DFT results

According to rev-vdW-DF2, ZnSn3O4 (space group P4mm) (at 2 GPa) has a hole effective mass (harmonic mean over directions) of 0.991 mₑ. According to PET-MAD-S 1.6 (machine-learned potential), ZnSe2 (space group P-3m1) (remark: doubtful: it includes the strain energy of another functional's geometry) has an energy relative to the pyrite phase of 304.2 meV per atom. At the r²SCAN level, B2 W0.5Mo0.5 (remark: doubtful) shows an avg. Fermi velocity v_F of 6.010 10⁵ m/s. At the PET-MAD-S 1.6 (machine-learned potential) level, Ni3In2S2 (space group R-3m) (+1.5% uniaxial strain along [0001]) shows a total energy per atom referenced to zero strain of 1.348 meV per atom and an applied uniaxial stress (σ > 0 for tension) of 1.778 GPa. At the rev-vdW-DF2 level, SnMoS3Se (space group P3m1) shows a computed energy gap of 0.00 eV. According to DFT-LDA, Ti2Rh (space group I4/mcm) (remark: doubtful: it includes the strain energy of another functional's geometry) has an E_form of -0.42 eV atom⁻¹. According to GGA-PBEsol, Ba3ZrTi2O9 (space group Pmm2) (at 10 GPa) has a computed energy gap of 2.16 eV. According to LAK, GaInPSb (space group R3m) (-0.8% uniaxial strain along [0001]) has a total energy per atom referenced to zero strain of 0.667 meV per atom and an applied uniaxial stress (σ > 0 for tension) of -0.932 GPa.